Simulation summary

rhombohedral bismuth selenide, Cl$_\text{i}$; r2SCAN+rVV10 (remark: the guest may have taken a host atom's site); nearest-neighbour Cl–Bi distance, charge state -1: 2.51 Å